Computed values

| compound | space group | theory | mean atomic volume [Å^3/atom] |
|---|---|---|---|
| tetragonal lead magnesium zinc sulfide PbMg15Zn16S32 | #119 | r²SCANh | 21 |